Simulation summary

Formula & Method & Remark & Result \\
\hline
β-Ga$_{0.75}$Al$_{1.25}$O$_3$/β-Ga$_{1.5}$Al$_{0.5}$O$_3$ heterostructure, strained to β-AlGaO$_3$ (010) & a dielectric-dependent hybrid + spin-orbit coupling & - & ΔE$_c$ (second layer relative to the first layer) -0.858 eV; calculated band gap of the first layer 6.67 eV; calculated band gap of the second layer 5.67 eV \\
In$_{0.125}$Al$_{0.75}$Ga$_{0.125}$As/In$_{0.25}$Al$_{0.75}$As$_{0.75}$P$_{0.25}$ heterostructure, strained to GaAs (001) & HSE06 + spin-orbit coupling & - & ΔE$_c$ (second layer relative to the first layer) -0.0419 eV; ΔE$_v$ (first layer relative to the second layer) 0.0822 eV; calculated band gap of the first layer 1.87 eV; calculated band gap of the second layer 1.91 eV \\
GaAs/Al0.375Ga0.625As0.6875Sb0.3125 on GaAs(001) & HSE06 + spin-orbit coupling & - & ΔE$_c$ (second layer relative to the first layer) 0.318 eV; ΔE$_v$ (first layer relative to the second layer) -0.298 eV; calculated band gap of the first layer 1.30 eV; calculated band gap of the second layer 1.32 eV \\
AlAs/Al$_{0.8125}$Ga$_{0.1875}$As$_{0.625}$Sb$_{0.375}$ heterostructure, strained to GaAs (001) & HSE06 + spin-orbit coupling & - & ΔE$_c$ (second layer relative to the first layer) 0.0763 eV; ΔE$_v$ (first layer relative to the second layer) -0.813 eV; calculated band gap of the first layer 1.97 eV; calculated band gap of the second layer 1.23 eV \\
Al0.9375Ga0.0625N/GaN on Al0.6875Ga0.3125N(0001) & HSE06 + spin-orbit coupling & - & ΔE$_c$ (second layer relative to the first layer) -1.27 eV; calculated band gap of the first layer 5.30 eV; calculated band gap of the second layer 3.30 eV \\
Al$_{0.1875}$Ga$_{0.8125}$As$_{0.8125}$P$_{0.1875}$/AlAs heterostructure, strained to GaAs (001) & HSE06 + spin-orbit coupling & - & ΔE$_c$ (second layer relative to the first layer) -0.129 eV; ΔE$_v$ (first layer relative to the second layer) 0.417 eV; calculated band gap of the first layer 1.68 eV; calculated band gap of the second layer 1.97 eV \\
In0.8125Ga0.1875As/In0.8125Al0.1875As on In0.8125Al0.1875As(001) & HSE06 + spin-orbit coupling & - & ΔE$_c$ (second layer relative to the first layer) 0.216 eV; ΔE$_v$ (first layer relative to the second layer) 0.108 eV; calculated band gap of the first layer 0.393 eV; calculated band gap of the second layer 0.717 eV \\
InAs/Ga$_{0.8125}$Al$_{0.1875}$Sb heterostructure, strained to AlSb (001) & HSE06 + spin-orbit coupling & - & ΔE$_c$ (second layer relative to the first layer) 0.959 eV; ΔE$_v$ (first layer relative to the second layer) -0.444 eV; calculated band gap of the first layer 0.175 eV; calculated band gap of the second layer 0.691 eV \\
β-Al$_{1.5}$In$_{0.25}$Ga$_{0.25}$O$_3$/β-Ga$_{0.5}$Al$_{1.5}$O$_3$ heterostructure, strained to β-Al$_{0.75}$Ga$_{1.25}$O$_3$ ($\bar{2}$01) & a dielectric-dependent hybrid + spin-orbit coupling & - & ΔE$_c$ (second layer relative to the first layer) 0.227 eV; calculated band gap of the first layer 6.37 eV; calculated band gap of the second layer 6.86 eV \\
In$_{0.125}$Al$_{0.125}$Ga$_{0.75}$As/GaP$_{0.1875}$As$_{0.8125}$ heterostructure, strained to GaAs (001) & HSE06 + spin-orbit coupling & - & ΔE$_c$ (second layer relative to the first layer) 0.132 eV; ΔE$_v$ (first layer relative to the second layer) 0.0477 eV; calculated band gap of the first layer 1.28 eV; calculated band gap of the second layer 1.46 eV \\
AlAs/ZnSe heterostructure, strained to In$_{0.25}$Ga$_{0.75}$As (110) & HSE06 + spin-orbit coupling & this method failed a lab check: barrier for electrons & ΔE$_c$ (second layer relative to the first layer) -0.334 eV \\
MgSe0.625Te0.375/GaSb on GaSb(110) & HSE06 + spin-orbit coupling & this method failed a lab check: barrier for electrons & ΔE$_c$ (second layer relative to the first layer) -0.378 eV \\
β-AlGaO$_3$/β-Ga$_2$O$_3$ heterostructure, strained to β-Ga$_2$O$_3$ (010) & a dielectric-dependent hybrid + spin-orbit coupling & - & ΔE$_c$ (second layer relative to the first layer) -1.06 eV; calculated band gap of the first layer 6.12 eV; calculated band gap of the second layer 5.04 eV \\
MgTe$_{0.4375}$Se$_{0.5625}$/MgTe$_{0.3125}$Se$_{0.6875}$ heterostructure, strained to GaSb (110) & HSE06 + spin-orbit coupling & - & ΔE$_c$ (second layer relative to the first layer) -0.122 eV; ΔE$_v$ (first layer relative to the second layer) 0.0686 eV; calculated band gap of the first layer 2.88 eV; calculated band gap of the second layer 2.82 eV \\
Ga$_{0.1875}$In$_{0.8125}$P/GaSb$_{0.6875}$As$_{0.3125}$ heterostructure, strained to InP (110) & HSE06 + spin-orbit coupling & - & ΔE$_c$ (second layer relative to the first layer) 0.363 eV; ΔE$_v$ (first layer relative to the second layer) -0.980 eV; calculated band gap of the first layer 1.31 eV; calculated band gap of the second layer 0.693 eV \\
Mg0.75Cd0.25Se/Mg0.75Hg0.25Se heterostructure, strained to Mg0.75Hg0.25Se (001) & HSE06 + spin-orbit coupling & - & ΔE$_c$ (second layer relative to the first layer) -0.454 eV; calculated band gap of the second layer 2.11 eV \\
Ge/ZnS0.375Se0.625 on Ge(110) & HSE06 + spin-orbit coupling & this method failed a lab check: barrier for electrons & ΔE$_c$ (second layer relative to the first layer) 0.00189 eV \\
Zn0.1875Cd0.8125Se/Hg0.3125Cd0.5Mg0.1875S0.875Se0.125 on InP(001) & HSE06 + spin-orbit coupling & - & ΔE$_c$ (second layer relative to the first layer) -0.166 eV; ΔE$_v$ (first layer relative to the second layer) 0.422 eV; calculated band gap of the first layer 1.46 eV; calculated band gap of the second layer 1.71 eV \\
InP/Hg$_{0.25}$Cd$_{0.75}$S$_{0.375}$Se$_{0.625}$ heterostructure, strained to InP (110) & HSE06 + spin-orbit coupling & this method failed a lab check: barrier for electrons & ΔE$_c$ (second layer relative to the first layer) -0.519 eV \\
Ga$_{0.5}$In$_{0.5}$Sb/In$_{0.375}$Al$_{0.625}$As$_{0.5}$Sb$_{0.5}$ heterostructure, strained to AlSb (001) & HSE06 + spin-orbit coupling & - & ΔE$_c$ (second layer relative to the first layer) 0.237 eV; ΔE$_v$ (first layer relative to the second layer) 0.550 eV; calculated band gap of the first layer 0.309 eV; calculated band gap of the second layer 1.10 eV \\
Al0.875Ga0.125As/In0.25Ga0.75P on Al0.625Ga0.375As(001) & HSE06 + spin-orbit coupling & - & ΔE$_c$ (second layer relative to the first layer) 0.0399 eV; ΔE$_v$ (first layer relative to the second layer) -0.128 eV; calculated band gap of the first layer 1.98 eV; calculated band gap of the second layer 1.89 eV \\
CdTe/Cd$_{0.625}$Zn$_{0.375}$Te heterostructure, strained to CdTe (110) & HSE06 + spin-orbit coupling & - & ΔE$_c$ (second layer relative to the first layer) 0.0131 eV; ΔE$_v$ (first layer relative to the second layer) -0.0741 eV; calculated band gap of the first layer 1.27 eV; calculated band gap of the second layer 1.21 eV \\
GaSb/Al$_{0.25}$Ga$_{0.75}$As$_{0.125}$Sb$_{0.875}$ heterostructure, strained to GaSb (001) & HSE06 + spin-orbit coupling & - & ΔE$_c$ (second layer relative to the first layer) 0.0699 eV; ΔE$_v$ (first layer relative to the second layer) 0.137 eV; calculated band gap of the first layer 0.589 eV; calculated band gap of the second layer 0.796 eV \\
Al$_{0.875}$In$_{0.125}$Sb/InAs heterostructure, strained to InAs (001) & HSE06 + spin-orbit coupling & - & ΔE$_c$ (second layer relative to the first layer) -1.36 eV; ΔE$_v$ (first layer relative to the second layer) 0.340 eV; calculated band gap of the first layer 1.32 eV; calculated band gap of the second layer 0.300 eV \\